r²SCAN shifted to the HSE06 gap predicts that Cu2HgS [I-42d, no. 122] has a n∞ of 3.23, an ion-clamped dielectric constant of 10.5, a real part of the complex refractive index at 589 nm of 4.06, a long-wavelength birefringence of 0.007, a birefringence (λ = 589 nm) of 0.266 and a photon energy at which the direct absorption coefficient reaches 1 μm⁻¹ of 1.40 eV.
HSE gives Tl2TiCl5F [I4mm, no. 107] a calculated band gap of 2.77 eV.
r²SCAN gives Mn3Fe4 [I4/mmm, no. 139] a net magnetization of 0.54 μB per atom.
r²SCAN gives PbPdSi(P2O7)2 [P21/m, no. 11] a G-modulus of 47.8 GPa, an E of 116 GPa, a Poisson's ratio of 0.21, a density of 4.56 g cm⁻³, a bulk modulus under hydrostatic loading of 61.2 GPa and a universal anisotropy of 1.1.
r²SCAN gives Ac2Ag2In [Cmmm, no. 65] an unscreened Drude plasma energy of 3.63 eV, a lowest principal unscreened plasma frequency of 3.18 eV, a ħω of the lowest plasmon of 11.04 eV, a plasmonic quality factor −ε1/ε2 at 633 nm of 0.18, a solar absorptivity of the opaque material of 38 % and a visible light transmittance of a 10 nm film of 27 %.
r²SCAN predicts that Zr12PdZn3 [P4/mmm, no. 123] has a shortest Zr–Zr bond length of 3.05 angstrom, a shortest Zr–Pd bond length of 3.06 angstrom and a shortest Zr–Zn bond length of 3.06 angstrom.
r²SCAN + spin-orbit coupling predicts that CsYCdCl6 [P312, no. 149] has a spin-splitting energy ΔE (VB) of 17 meV, a VB spin-splitting coefficient α of 0.13 eV Å and a conduction-band spin splitting Δc of 0.00 meV.
r²SCAN predicts that Zr6Zn23 [Fm-3m, no. 225] has an unscreened Drude plasma energy of 2.47 eV, a ħω of the lowest plasmon of 14.37 eV, a solar absorptivity of the opaque material of 41 %, a visible light transmittance of a 10 nm film of 17 % and an average interband contribution to Im(ε) in the 800–2500 nm range of 42.
r²SCAN+rVV10 predicts that Fr2Pd3Po4 [Fmmm, no. 69] has a shortest Pd–Po bond length of 2.71 angstrom and a shortest Fr–Po bond length of 4.04 angstrom.
HSE gives Rb4BiPa3O12 [Im-3m, no. 229] a calculated band gap of 2.85 eV.
r²SCAN predicts that Cu2Zn3 [Imma, no. 74] has an avg. Bader charge (Cu) of -0.20 e and an avg. Bader charge (Zn) of 0.14 e.
r²SCAN gives CrCo2InC [P4/mmm, no. 123] an average interband contribution to Im(ε) in the 800–2500 nm range of 20.
r²SCAN predicts that FeNi3 [Pnma] has a Fe 3d PDOS at EF (states/eV/Fe atom) of 0.49 and a Ni 3d PDOS at EF (states/eV/Ni atom) of 0.73.
r²SCAN gives PdCuZnGa [F-43m, no. 216] a Ga 4s orbital occupancy per atom of 1.3, a centre of gravity of the occupied Ga 4s states with respect to the Fermi energy of -7.45 eV, a Ga 4p orbital occupancy per atom of 2.9 and a centre of gravity of the occupied Ga 4p states with respect to the Fermi energy of -3.88 eV.
r²SCAN predicts that Sr2Pd3Ag [R-3m] has an unscreened Drude plasma energy of 3.95 eV, a lowest principal unscreened plasma frequency of 3.81 eV, a ħω of the lowest plasmon of 7.40 eV, a plasmonic quality factor −ε1/ε2 at 633 nm of 0.04, a solar absorptivity of the opaque material of 45 % and a visible light transmittance of a 10 nm film of 27 %.
r²SCAN predicts that Sr2Pd4AlGe3 [P-4m2, no. 115] has a magnitude of CQ(Al) of 4.18 MHz and a maximum aluminum nuclear quadrupole resonance (NQR) frequency of 1.25 MHz.